Compound & Space group & Case & Method & Remark & Result \\
\hline
anatase (titanium dioxide) & - & Mn_Ti defect & DFT (r2SCAN) & this charge state isn't settled & QTAIM charge of the Mn atom with the defect in the +2 charge state 2.10 e \\
InAl7N8 & Cm & Mn on Al's site, an ordered alloy, on the 4b site with 4 N neighbours at a mean 1.90 Å & DFT (r2SCAN) & - & QTAIM charge of the Mn atom with the defect in the +2 charge state 1.69 e; QTAIM charge of the Mn atom with the defect in the +1 charge state 1.62 e; QTAIM charge of the Mn atom with the defect in the 0 charge state 1.49 e; QTAIM charge of the Mn atom with the defect in the -1 charge state 1.28 e \\
zincblende Ge0.5Si0.5 & No. 216 & Mn_i defect & DFT (r2SCAN) & - & QTAIM charge of the Mn atom with the defect in the +2 charge state 0.84 e; QTAIM charge of the Mn atom with the defect in the +1 charge state 0.62 e; QTAIM charge of the Mn atom with the defect in the 0 charge state 0.45 e \\
aluminum nitride (AlN) & - & Mn_i defect & DFT (r2SCAN) & this charge state isn't settled & QTAIM charge of the Mn atom with the defect in the +2 charge state 0.80 e; QTAIM charge of the Mn atom with the defect in the 0 charge state -0.16 e \\